Ga$_{2}$O$_{3}$ (gallium(III) oxide) (space group Pnma, No. 62) was studied in HISS (remark: doubtful: the cells may differ in a second way, such as a distortion that only some of them made, so their differences needn't come from the stated change), where its calculated VBM–CBM gap equals 4.45 eV. In experiments on Ga2O3 (C2/m), the band gap is 4.9 eV (bulk). Within r²SCAN+SOC, Ir1 Mo1 Ta2 (space group Fm-3m, No. 225) is found to have an enthalpy of formation of -0.46 eV per atom. Within LDA (VWN), BeSe (beryllium selenide) (space group P-3m1, No. 164) (remark: doubtful: it includes the strain energy of another functional's geometry) is found to have an energy relative to zinc blende of 107.6 meV per atom. ordered GaP$_{0.5}$Sb$_{0.5}$ (space group P3m1, No. 156) was studied in PET-OMat-S (machine-learned potential), where its volume per atom equals 25.4 Å3/atom. Within HSE06, In1 Rh2 Sn3 (space group Fmm2, No. 42) is found to have a density of electronic states g(E) within roughly 0.2 eV on either side of the Fermi level of 0.374 states/eV per atom. wurtzite gallium(III) nitride (uniaxial ε_[1-100] = +2.4%, ε$_{⊥}$ = 0) was studied in HSE06+BSE, where its n at 589 nm including e–h interaction equals 2.504. As measured, unstrained GaN (hexagonal, P63mc) has a refractive index of 2.33 (at 1240 nm, at 1 eV). InVO4 (space group Cmcm) was studied in PBEsol+U, where its mean electronic dielectric constant ε$_{∞}$ equals 4.163 and its orientationally averaged refractive index in the long-wavelength limit equals 2.040. Within PET-MAD-S 1.6 (machine-learned potential), Pt1 Rh2 (space group I4/mmm, No. 139) is found to have an enthalpy of formation of -0.05 eV per atom.